Simulation summary

| Crystal | Space group | Functional | Result |
|---|---|---|---|
| tetragonal Tl4NpO5 | I4/m, no. 87 | r2SCAN | hole mass (in the ab plane) 1.0 m_e; hole mass (along c) 0.93 m_e |
| C18H10CuN4O4 | P-1 | r²SCAN+rVV10 | hole mass (along [110]) 5.5 m_e |
| CsKPtP2 | Cmcm | r²SCAN+rVV10 | hole mass (along c) 0.21 m_e; hole mass (along a) 11 m_e; hole mass (along b) 40 m_e |
| orthorhombic CuMnVO4 | Cmcm, no. 63 | r²SCAN+U | hole mass (along c) 1.4 m_e; hole mass (along b) 2.3 m_e; hole mass (along a) 6.5 m_e |
| triclinic Ca2LaRuO6 | P-1, no. 2 | r2SCAN | hole mass (at 2° from [11−1]) 2.9 m_e; hole mass (at 4° from [111]) 4.6 m_e; hole mass (at 8° from [1−10]) 17 m_e |
| triclinic C4H6Cl2N2OV | P-1, no. 2 | r²SCAN+rVV10 | hole mass (at 17° from [10−1]) 8.5 m_e; hole mass (at 22° from the normal to the ac plane) 12 m_e |
| KAgPuBr6 | P-31c | r²SCAN+rVV10 | hole mass (in the ab plane) 6.1 m_e |
| orthorhombic Ag2Cr3TaS8 | Pmna, no. 53 | r2SCAN | hole mass (along b) 0.32 m_e; hole mass (along c) 0.95 m_e; hole mass (along a) 2.3 m_e |
| tetragonal Be(NO3)2·4H2O | I-42d, no. 122 | r²SCAN+rVV10 | hole mass (in the ab plane) 8.6 m_e; hole mass (along c) 41 m_e |
| C5H6N4O | P21/c | r²SCAN+rVV10 | hole mass (along b) 4.5 m_e; hole mass (at 4° from a) 15 m_e; hole mass (at 4° from the normal to the ab plane) 37 m_e |
| orthorhombic TbNi(SO4)(OH)3 | Pnma, no. 62 | r²SCAN+U | hole mass (along b) 4.5 m_e; hole mass (along c) 30 m_e; hole mass (along a) 33 m_e |
| Na2Mo2O7 | Cmce | r2SCAN | hole mass (along a) 4.3 m_e; hole mass (along b) 13 m_e; hole mass (along c) 23 m_e |
| Sr6ZnTc2O12 | C2/m | r2SCAN | hole mass (at 12° from a) 6.9 m_e; hole mass (along b) 6.9 m_e; hole mass (at 12° from the normal to the ab plane) 7.2 m_e |
| rhombohedral BaMg(CO3)2 | R-3c, no. 167 | r2SCAN | hole mass (in the ab plane) 2.1 m_e; hole mass (along c) 6.5 m_e |
| KOsOCl4 | C2/m | r²SCAN+rVV10 | hole mass (along b) 0.31 m_e; hole mass (at 3° from a) 17 m_e |
| tetragonal NiCoCrO4 | P4122, no. 91 | r²SCAN+U | hole mass (in the ab plane) 2.4 m_e; hole mass (along c) 2.3 m_e |
| trigonal Fr3P2Cl9 | P-3m1, no. 164 | r²SCAN+rVV10 | hole mass (in the ab plane) 1.3 m_e; hole mass (along c) 0.70 m_e |
| monoclinic Rb2LaYS4 | P2/m, no. 10 | r²SCAN+rVV10 | hole mass (at 4° from a) 0.74 m_e; hole mass (along b) 1.0 m_e; hole mass (at 4° from the normal to the ab plane) 4.2 m_e |
| orthorhombic YNbIr2Sb2 | Pmn21, no. 31 | r2SCAN | hole mass (along a) 0.35 m_e; hole mass (along c) 0.78 m_e |
| rhombohedral LiThNSe | R-3m, no. 166 | r2SCAN | hole mass (in the ab plane) 0.71 m_e |
| C9H12N4O2S | C2/m | r²SCAN+rVV10 | hole mass (at 3° from the normal to the ab plane) 16 m_e; hole mass (along b) 41 m_e |
| orthorhombic C12H10Br2CdN4S4 | P21212, no. 18 | r²SCAN+rVV10 | hole mass (along c) 1.9 m_e |
| triclinic K2VSe2S | P-1, no. 2 | r²SCAN+rVV10 | hole mass (at 4° from a) 3.1 m_e; hole mass (at 18° from [01−1]) 16 m_e; hole mass (at 11° from [1−1−1]) 22 m_e |
| monoclinic TeSeI2 | Cm, no. 8 | r²SCAN+rVV10 | hole mass (at 12° from [10−1]) 0.24 m_e; hole mass (along b) 1.8 m_e; hole mass (at 26° from [101]) 2.4 m_e |
| orthorhombic SrI2 | Pnma, no. 62 | r²SCAN+rVV10 | hole mass (along a) 1.2 m_e; hole mass (along b) 1.4 m_e; hole mass (along c) 1.5 m_e |
| monoclinic Tl2CeAs2O6 | C2/m, no. 12 | r²SCAN+rVV10 | hole mass (at 6° from the normal to the ab plane) 0.53 m_e; hole mass (along b) 1.1 m_e; hole mass (at 6° from a) 2.7 m_e |
| K10O3Br4 | I4/mmm | r²SCAN+rVV10 | hole mass (in the ab plane) 1.3 m_e |
| triclinic C14H18O2 | P-1, no. 2 | r²SCAN+rVV10 | hole mass (at 18° from the normal to the ac plane) 3.1 m_e; hole mass (at 10° from a) 3.9 m_e |
| triclinic Li4CoO4 | P-1, no. 2 | r²SCAN+U | hole mass (at 5° from a) 2.9 m_e; hole mass (at 6° from the normal to the ab plane) 18 m_e; hole mass (at 15° from the normal to the ac plane) 35 m_e |
| PbCl2-type ThS2 | - | r2SCAN | hole mass (along c) 0.48 m_e; hole mass (along b) 0.71 m_e; hole mass (along a) 1.2 m_e |
| monoclinic Li2MgVO4 | P2/m, no. 10 | r²SCAN+U | hole mass (along b) 1.6 m_e; hole mass (at 5° from [101]) 46 m_e |
| monoclinic Lu2NCl3 | C2/m, no. 12 | r²SCAN+rVV10 | hole mass (along b) 0.88 m_e |